At the GGA-PBEsol level, a palladium atom occupying a platinum lattice site in Nb-Mn-Pt compound Nb$_{2}$Mn$_{3}$Pt (space group P6$_{3}$/mmc) (1/6 substitution) shows a D(E) averaged from about 0.4 eV below to about 0.4 eV above E$_{F}$ of 1.005 states/eV per atom. At the rev-vdW-DF2 level, Br substituting for Te in La2BiTe (space group R-3m) (1 in 7) shows a D(E) averaged from about 0.4 eV below to about 0.4 eV above E$_{F}$ of 0.570 states/eV per atom. At the GGA-PBEsol level, the Sr-Rh-Zn-Sn compound Sr$_{2}$Rh$_{4}$ZnSn$_{3}$ (space group P$\bar{4}$m2) shows a D(E) averaged from about 0.4 eV below to about 0.4 eV above E$_{F}$ of 0.471 states/eV per atom, an isotropic shear modulus μ (Hill approximation) of 31.33 GPa, an E$_{VRH}$ of 85.33 GPa, a C$_{11}$ of 142.0 GPa, a C$_{12}$ of 66.34 GPa and a C$_{13}$ of 92.80 GPa. At the DFT-LDA level, a germanium atom occupying an oxygen lattice site (next to 2 Mg and 2 Mo) in majindeite (Mo$_{3}$Mg$_{2}$O$_{8}$) (1/16 substitution) (remark: doubtful: the cell's symmetry or starting geometry may have kept it from a lower structure) shows a D(E) averaged from about 0.4 eV below to about 0.4 eV above E$_{F}$ of 0.264 states/eV per atom.